Simulation summary

According to r2SCAN, the 119Sn Mössbauer spectrum of Mg2Pt2Sn (space group Immm) has a Sn isomer shift relative to CaSnO3 or SnO2 of 1.73 mm/s, a nuclear quadrupole splitting of Sn of -2.43 mm/s, a V_zz(Sn) of 27.9 ×10²¹ V/m² and an asymmetry parameter of the electric field gradient at Sn of 0.55.

According to r²SCAN shifted to the HSE06 gap, K2CaMgF6 (space group P4/mmm) has a refractive index at 589 nm (E ⊥ c) of 1.41 and a refractive index n in the crystallographic c direction at λ = 589 nm of 1.42.